Simulation summary

[r²SCAN] Ca4MgSn3 in I4/mcm, no. 140: Ca 3d projected DOS at the Fermi level (states/eV per Ca atom) = 0.55, Sn 5s projected DOS at the Fermi level (states/eV per Sn atom) = 0.006, Sn 5p projected DOS at the Fermi level (states/eV per Sn atom) = 1.40
[r²SCAN] LaCu2Al in P63/mmc: magnitude of C_Q(Cu) = 35.7 MHz, highest ν_NQR(Cu) = 17.8 MHz, V_zz(Al) = 1.88 ×10²¹ V/m², Al quadrupolar asymmetry parameter η_Q = 0.00, magnitude of C_Q(Al) = 6.68 MHz, highest ν_NQR(Al) = 2.00 MHz